Relaxed structures from a DFT study of these cases:
- a single Mo adatom on bare GaAs(110)
- a 2-atom Mo cluster on bare GaAs(110)
- a 3-atom Mo cluster on bare GaAs(110)

They can include metastable forms and reference structures, such as a clean host or a free molecule. Learned potentials proposed many of the starting structures, and made any amorphous part.

A slab (As30Ga30Mo), relaxed in r2SCAN+rVV10 with the first 24 atoms held:
61
Lattice="11.9803 0 0 0 11.2952 0 0 0 27" pbc="T T F"
As 1.997 1.584 2
As 5.99 1.584 2
As 9.984 1.584 2
As 1.997 7.231 2
As 5.99 7.231 2
As 9.984 7.231 2
Ga 0 0.396 2.671
Ga 3.993 0.396 2.671
Ga 7.987 0.396 2.671
Ga 0 6.044 2.671
Ga 3.993 6.044 2.671
Ga 7.987 6.044 2.671
Ga 1.997 2.787 4.159
Ga 5.99 2.787 4.159
Ga 9.984 2.787 4.159
As 0 4.21 4.238
As 3.993 4.21 4.238
As 7.987 4.21 4.238
Ga 1.997 8.434 4.159
Ga 5.99 8.434 4.159
Ga 9.984 8.434 4.159
As 0 9.858 4.238
As 3.993 9.858 4.238
As 7.987 9.858 4.238
Ga 7.986 0.02 6.23
As 1.991 1.425 6.224
As 5.981 1.442 6.246
Ga 7.981 5.732 6.185
As 2.005 7.02 6.182
As 5.952 7.111 6.248
Ga 0.01 11.276 6.23
Ga 3.981 11.285 6.224
As 9.991 1.44 6.26
Ga -0.001 5.617 6.256
Ga 3.987 5.598 6.26
As 10.009 7.12 6.258
As 7.958 4.322 8.159
Ga 1.991 8.363 8.224
As 0.066 9.88 8.228
As 3.944 9.914 8.246
As 7.985 9.898 8.249
Ga 5.998 2.877 8.273
Ga 9.93 2.911 8.267
As 0.057 4.17 8.262
As 3.907 4.152 8.267
Ga 5.956 8.464 8.342
Ga 10.016 8.48 8.356
Ga 1.978 2.534 8.488
Mo 1.841 0.137 9.464
Ga 7.945 0.442 9.797
Ga 4.175 0.717 9.803
Ga -0.001 6.049 9.776
Ga 3.978 6.033 9.778
Ga 7.979 6.103 9.784
Ga 11.641 0.95 9.996
As 1.995 7.25 10.435
As 6.114 1.788 10.515
As 5.96 7.243 10.48
As 9.994 7.245 10.487
As 9.64 1.949 10.571
As 2.012 0.261 11.684

A slab (As30Ga30Mo), relaxed in PBEsol with the first 24 atoms held:
61
Lattice="11.9803 0 0 0 11.2952 0 0 0 27" pbc="T T F"
As 1.997 1.584 2
As 5.99 1.584 2
As 9.984 1.584 2
As 1.997 7.231 2
As 5.99 7.231 2
As 9.984 7.231 2
Ga 0 0.396 2.671
Ga 3.993 0.396 2.671
Ga 7.987 0.396 2.671
Ga 0 6.044 2.671
Ga 3.993 6.044 2.671
Ga 7.987 6.044 2.671
Ga 1.997 2.787 4.159
Ga 5.99 2.787 4.159
Ga 9.984 2.787 4.159
As 0 4.21 4.238
As 3.993 4.21 4.238
As 7.987 4.21 4.238
Ga 1.997 8.434 4.159
Ga 5.99 8.434 4.159
Ga 9.984 8.434 4.159
As 0 9.858 4.238
As 3.993 9.858 4.238
As 7.987 9.858 4.238
Ga 7.987 0.028 6.228
As 1.996 1.432 6.237
Ga 7.983 5.746 6.184
As 2.006 7.015 6.178
Ga 0.016 11.278 6.238
Ga 3.982 11.282 6.235
As 5.98 1.449 6.258
As 9.995 1.446 6.265
Ga -0.001 5.619 6.255
Ga 3.994 5.604 6.257
As 5.95 7.123 6.254
As 10.017 7.128 6.26
As 7.971 4.337 8.165
Ga 1.996 8.345 8.231
As 0.087 9.886 8.246
As 7.986 9.888 8.237
Ga 6.019 2.884 8.292
Ga 9.932 2.907 8.28
As 0.06 4.179 8.265
As 3.924 4.17 8.271
As 3.923 9.919 8.267
Ga 5.947 8.465 8.356
Ga 10.027 8.478 8.364
Ga 1.992 2.582 8.485
Mo 1.898 0.182 9.366
Ga 7.963 0.437 9.773
Ga 4.209 0.81 9.777
Ga 0.006 6.065 9.777
Ga 3.981 6.056 9.782
Ga 7.985 6.129 9.785
Ga 11.663 0.95 9.884
As 6.171 1.818 10.546
As 1.997 7.268 10.462
As 5.963 7.264 10.506
As 10.003 7.267 10.509
As 9.666 1.922 10.573
As 2.012 0.294 11.593

A slab (As30Ga30Mo), relaxed in rev-vdW-DF2 with the first 24 atoms held:
61
Lattice="11.9803 0 0 0 11.2952 0 0 0 27" pbc="T T F"
As 1.997 1.584 2
As 5.99 1.584 2
As 9.984 1.584 2
As 1.997 7.231 2
As 5.99 7.231 2
As 9.984 7.231 2
Ga 0 0.396 2.671
Ga 3.993 0.396 2.671
Ga 7.987 0.396 2.671
Ga 0 6.044 2.671
Ga 3.993 6.044 2.671
Ga 7.987 6.044 2.671
Ga 1.997 2.787 4.159
Ga 5.99 2.787 4.159
Ga 9.984 2.787 4.159
As 0 4.21 4.238
As 3.993 4.21 4.238
As 7.987 4.21 4.238
Ga 1.997 8.434 4.159
Ga 5.99 8.434 4.159
Ga 9.984 8.434 4.159
As 0 9.858 4.238
As 3.993 9.858 4.238
As 7.987 9.858 4.238
Ga 7.982 5.734 6.22
As 2.007 7.023 6.219
Ga 7.989 0.015 6.269
As 1.996 1.448 6.277
As 9.997 1.45 6.305
As 5.982 1.453 6.293
Ga 0 5.602 6.3
Ga 3.99 5.583 6.304
As 5.947 7.126 6.297
As 10.017 7.133 6.305
Ga 0.021 11.269 6.271
Ga 3.979 11.278 6.265
As 7.964 4.343 8.233
As 0.078 4.171 8.345
Ga 1.992 8.338 8.306
As 0.072 9.896 8.315
As 3.936 9.927 8.329
As 7.989 9.903 8.323
Ga 6.005 2.873 8.364
Ga 9.937 2.905 8.357
As 3.897 4.155 8.353
Ga 5.956 8.45 8.443
Ga 10.023 8.462 8.457
Ga 1.983 2.496 8.605
Mo 1.853 0.094 9.606
Ga 7.958 0.436 9.933
Ga 4.188 0.735 9.947
Ga 0.004 6.041 9.918
Ga 3.978 6.029 9.921
Ga 7.982 6.102 9.927
Ga 11.652 0.957 10.145
As 1.997 7.291 10.586
As 5.96 7.274 10.643
As 6.136 1.835 10.666
As 9.64 1.997 10.716
As 10.001 7.274 10.651
As 2.028 0.206 11.844

A slab (As30Ga30Mo2), relaxed in r2SCAN+rVV10 with the first 24 atoms held:
62
Lattice="11.9803 0 0 0 11.2952 0 0 0 27" pbc="T T F"
As 1.997 1.584 2
As 5.99 1.584 2
As 9.984 1.584 2
As 1.997 7.231 2
As 5.99 7.231 2
As 9.984 7.231 2
Ga 0 0.396 2.671
Ga 3.993 0.396 2.671
Ga 7.987 0.396 2.671
Ga 0 6.044 2.671
Ga 3.993 6.044 2.671
Ga 7.987 6.044 2.671
Ga 1.997 2.787 4.159
Ga 5.99 2.787 4.159
Ga 9.984 2.787 4.159
As 0 4.21 4.238
As 3.993 4.21 4.238
As 7.987 4.21 4.238
Ga 1.997 8.434 4.159
Ga 5.99 8.434 4.159
Ga 9.984 8.434 4.159
As 0 9.858 4.238
As 3.993 9.858 4.238
As 7.987 9.858 4.238
Ga 11.944 0.018 6.245
As 2.074 1.445 6.205
As 9.928 1.384 6.203
As 5.987 1.462 6.247
Ga 0.009 5.655 6.227
Ga 4.025 5.722 6.178
As 1.995 7.096 6.239
As 6.034 7.101 6.232
As 9.969 7.061 6.221
Ga 4.045 11.252 6.25
Ga 7.933 11.269 6.226
Ga 8.002 5.593 6.268
As 4.228 4.407 8.204
As 7.934 9.899 8.244
Ga 6.081 2.823 8.337
Ga 2.326 3.025 8.278
As 8.135 4.143 8.276
As 0.137 4.34 8.317
Ga 9.879 8.409 8.275
Ga 2.01 8.451 8.321
Ga 5.966 8.451 8.322
As 11.911 9.797 8.314
As 3.977 9.911 8.283
Ga 9.964 2.458 8.395
Mo 1.354 0.719 8.664
Ga 3.706 0.657 9.731
Mo 0.167 2.253 9.728
Ga 7.836 0.489 9.787
Ga 8.046 6.023 9.805
Ga 0.071 6.205 9.858
Ga 4.068 6.167 9.852
As 5.82 1.669 10.481
As 6.093 7.282 10.503
As 9.989 7.309 10.481
As 2.077 7.352 10.539
Ga 11.555 10.766 10.589
As 9.881 1.322 10.789
As 1.55 0.603 11.3

A slab (As30Ga30Mo2), relaxed in PBEsol with the first 24 atoms held:
62
Lattice="11.9803 0 0 0 11.2952 0 0 0 27" pbc="T T F"
As 1.997 1.584 2
As 5.99 1.584 2
As 9.984 1.584 2
As 1.997 7.231 2
As 5.99 7.231 2
As 9.984 7.231 2
Ga 0 0.396 2.671
Ga 3.993 0.396 2.671
Ga 7.987 0.396 2.671
Ga 0 6.044 2.671
Ga 3.993 6.044 2.671
Ga 7.987 6.044 2.671
Ga 1.997 2.787 4.159
Ga 5.99 2.787 4.159
Ga 9.984 2.787 4.159
As 0 4.21 4.238
As 3.993 4.21 4.238
As 7.987 4.21 4.238
Ga 1.997 8.434 4.159
Ga 5.99 8.434 4.159
Ga 9.984 8.434 4.159
As 0 9.858 4.238
As 3.993 9.858 4.238
As 7.987 9.858 4.238
Ga 11.958 0.041 6.237
As 9.926 1.388 6.202
As 2.09 1.464 6.226
Ga 0.018 5.647 6.236
Ga 4.026 5.727 6.177
As 1.997 7.099 6.244
As 6.037 7.109 6.239
As 9.976 7.058 6.219
Ga 4.052 11.259 6.249
Ga 7.931 11.272 6.227
As 5.992 1.477 6.257
Ga 8.002 5.598 6.271
As 4.234 4.419 8.214
Ga 2.336 3.022 8.338
As 8.143 4.158 8.287
As 0.115 4.319 8.332
Ga 9.881 8.412 8.265
Ga 2.01 8.454 8.322
Ga 5.97 8.455 8.332
As 11.918 9.807 8.313
As 3.977 9.919 8.286
As 7.939 9.908 8.25
Ga 9.949 2.45 8.4
Ga 6.091 2.834 8.352
Mo 1.369 0.682 8.641
Ga 3.734 0.68 9.707
Mo 0.175 2.221 9.712
Ga 7.874 0.546 9.75
Ga 8.054 6.063 9.8
Ga 0.066 6.216 9.851
Ga 4.072 6.196 9.852
As 5.84 1.685 10.499
As 6.098 7.311 10.526
As 2.07 7.371 10.548
As 10.002 7.356 10.491
Ga 11.559 10.708 10.62
As 9.938 1.337 10.79
As 1.565 0.606 11.259

A slab (As30Ga30Mo2), relaxed in rev-vdW-DF2 with the first 24 atoms held:
62
Lattice="11.9803 0 0 0 11.2952 0 0 0 27" pbc="T T F"
As 1.997 1.584 2
As 5.99 1.584 2
As 9.984 1.584 2
As 1.997 7.231 2
As 5.99 7.231 2
As 9.984 7.231 2
Ga 0 0.396 2.671
Ga 3.993 0.396 2.671
Ga 7.987 0.396 2.671
Ga 0 6.044 2.671
Ga 3.993 6.044 2.671
Ga 7.987 6.044 2.671
Ga 1.997 2.787 4.159
Ga 5.99 2.787 4.159
Ga 9.984 2.787 4.159
As 0 4.21 4.238
As 3.993 4.21 4.238
As 7.987 4.21 4.238
Ga 1.997 8.434 4.159
Ga 5.99 8.434 4.159
Ga 9.984 8.434 4.159
As 0 9.858 4.238
As 3.993 9.858 4.238
As 7.987 9.858 4.238
As 9.927 1.397 6.244
Ga 4.024 5.728 6.207
Ga 11.959 0.026 6.28
As 2.065 1.473 6.283
As 5.98 1.481 6.294
Ga 0.021 5.635 6.278
Ga 8.004 5.589 6.307
As 1.993 7.114 6.288
As 6.04 7.119 6.277
As 9.98 7.067 6.264
Ga 4.031 11.249 6.288
Ga 7.926 11.263 6.266
As 8.148 4.16 8.35
As 4.235 4.443 8.277
As 7.936 9.916 8.324
Ga 6.087 2.827 8.429
Ga 2.336 3.031 8.433
As 0.101 4.341 8.43
Ga 5.968 8.44 8.418
Ga 9.88 8.398 8.356
Ga 1.987 8.455 8.412
As 11.901 9.841 8.411
As 3.974 9.92 8.356
Ga 9.969 2.444 8.48
Mo 1.364 0.692 8.787
Ga 3.75 0.684 9.826
Ga 7.877 0.536 9.891
Mo 0.164 2.245 9.852
Ga 8.04 6.029 9.947
Ga 0.054 6.213 10.011
Ga 4.058 6.179 9.996
As 5.845 1.717 10.633
As 9.977 7.37 10.636
As 6.088 7.324 10.663
As 2.063 7.398 10.692
As 9.919 1.384 10.949
Ga 11.502 10.632 10.854
As 1.564 0.6 11.392
